Computed values

Li3OsO4 (C2/m), (010) surface, 4.3 Å film
functional: N12
remark: not the ground state
computed bandgap: 0.00 eV

W-Mo compound W₂Mo₁₃ (P1̄), V_Mo× (site 5 of 7), 30-atom cell, Mo-rich growth conditions
functional: PET-OMAD-S (machine-learned potential)
E_f: 3.14 eV

calcium platinum silicide (Ca₃Pt₄Si₂) (C2/m), V_Pt× (9-fold site), 27-atom supercell, elemental reference states
functional: SCAN+rVV10
remark: doubtful: it includes the strain energy of another functional's geometry
E_f: 1.93 eV

Ni-Cu compound NiCu₃ (I4/mmm), (100)-oriented surface, 5.3 Å thick
functional: GGA-PBEsol
surface energy σ: 2.12 J/m²